Cd3ZnS2Se2 (Cm), (010) surface, 6.2 Å film by DFT-LDA -> valence band maximum below the vacuum level 6.08 eV
CaCdF4 (Pmmn), (100) surface, 5.8 Å film by PBE+D3 -> valence band maximum below the vacuum level 6.77 eV
ordered HgS₀.₅Te₀.₅ (P3m1, No. 156), (112̄0) surface plane, slab thickness = 8.8 Å by GGA-PBEsol -> valence band maximum below the vacuum level 5.34 eV
3C-silicon carbide, (110) surface plane, hydrogen-terminated film, 10.8 Å thick by GGA-PBE -> valence band maximum below the vacuum level 5.09 eV